Computed values

Calculations on trigonal In2Ga2PAs3 [P3m1] with vdW-DF3-opt2 yield a lowest zone-centre optic mode frequency (negative when imaginary) of 36.42 cm^-1.

Calculations on rhombohedral ordered SnS1.75Se0.25 [R3m] (P = 3 GPa) with sX-LDA yield a calculated VBM–CBM gap of 1.30 eV.

With PET-MAD-S 1.6 (machine-learned potential), we obtain for hexagonal MoVB4 [P6/mmm] a mean atomic volume of 8.2 Å3/atom.

Calculations on orthorhombic MgNiO2 [Pmmm] (uniaxial [001] strain of -4.5%) with DD-RSH-CAM yield a net spin moment of 0.00 μ_B/atom.

Calculations on Hf2TaAlC4 [Pmmm] with r2SCAN+SOC yield a mean atomic volume of 11.5 Å3/atom.

Calculations on SrCuNiP2 [I-4m2] with DFT-r2SCAN yield a phonon-limited basal-plane resistivity at 300 K of 22.48 μΩ cm, a c-axis ρ_e-ph at 300 K of 22.50 μΩ cm, an electron-phonon mass enhancement parameter λ of 0.309 and an electron mean free path at 300 K of 8.734 nm.

Calculations on orthorhombic NbMo [Imma] with DFT-PBEsol yield a bulk modulus of 231 GPa.

Calculations on tetragonal TaAu [P4/mmm] with DFT-HSE06 yield a lowest zone-centre optic mode frequency (negative when imaginary) of 107.8 cm^-1.

With DFT-r2SCAN, we obtain for tetragonal ScGaAl2N4 [P4mm] (P = 6 GPa) a relative change in volume ΔV/V_0 of -2.370 %.

With DFT-PBEsol, we obtain for monoclinic SrYO4 [Cm] a formation enthalpy of -2.40 eV/atom.

With DFT-PBEsol, we obtain for monoclinic Ba6BiSb2Br3 [C2/m] (remark: doubtful) a hole conductivity effective mass (directional harmonic mean) of 0.502 m₀.

Calculations on YSc3In2N6 [P3m1] (+4.5% biaxial strain in the (10-10) plane) with DFT-r2SCAN yield a lowest zone-centre optic mode frequency (negative when imaginary) of 51.67 cm^-1.

With DFT-PBEsol, we obtain for trigonal GaAl2N2P [P3m1] (uniaxial [11-20] strain of -1.5%) a DOS near E_F (about ±0.2 eV) of 0.110 states/eV per atom, an orientationally averaged ρλ figure of merit of 44.15 10⁻¹⁶ Ω m², a total energy per atom referenced to zero strain of 1.684 meV atom⁻¹ and a longitudinal stress in uniaxial tension (+) or compression (−) of -2.670 GPa.

Calculations on elpasolite Cs2KCuF6 (biaxially strained by -2.4% in the (111) plane) with DFT-HSE06 yield a calculated VBM–CBM gap of 4.19 eV.

With DFT-PBEsol, we obtain for monoclinic MgHg3S2Te2 [Pm] (biaxially strained by +1.6% in the (001) plane) a calculated VBM–CBM gap of 0.00 eV.

Calculations on rhombohedral Sc2N [R-3m] with LDA (VWN) yield a DOS near E_F (about ±0.2 eV) of 0.705 states/eV per atom and a Fermi-surface average of v_F of 2.910 10⁵ m/s.

Calculations on hexagonal Sc3ZnIn3Si2 [P-62m] with DFT-r2SCAN yield a mean atomic volume of 19.7 Å3/atom.

Calculations on BaMgAl [I4/mmm] with DFT-PBEsol yield a formation enthalpy of -0.13 eV/atom.

Calculations on Sc3In3GaN7 [R3m] (+1% biaxial strain in the (0001) plane, other dimensions held) with DFT-r2SCAN yield a calculated E_g^dir of 1.378 eV.

With HISS, we obtain for PbZnSn2Se4 [Pmmm] (on the lattice of PbCdSn2Se4) a calculated VBM–CBM gap of 0.00 eV.

Calculations on chalcopyrite zinc silicon nitride (P = 5 GPa) with PBEsol on HSE06 bands + SOC yield an electron mobility averaged over all directions at 300 K of 421.7 cm²/Vs, a μ_e in the basal plane at 300 K of 473.7 cm²/Vs, a c-axis electron mobility μ_n (300 K) of 317.8 cm²/Vs, a hole mobility μ_h at 300 K (averaged over directions) of 48.56 cm²/Vs, a μ_h in the basal plane at 300 K of 49.82 cm²/Vs and a hole mobility along the c axis at 300 K of 46.03 cm²/Vs.

With DFT-HSE06, we obtain for trigonal TiTaAlC [P-3m1] (remark: doubtful: it includes the strain energy of another functional's geometry) an energy relative to the P63mc phase of 25.78 meV atom⁻¹.

With HSE06+D3(BJ), we obtain for monoclinic NbOBr2 (niobium oxide dibromide) [C2] a formation enthalpy of -1.79 eV/atom.

Calculations on rhombohedral ordered Mg0.5Zn0.5O [R3m] with PET-OMat-S (machine-learned potential) yield a mean atomic volume of 12.3 Å3/atom.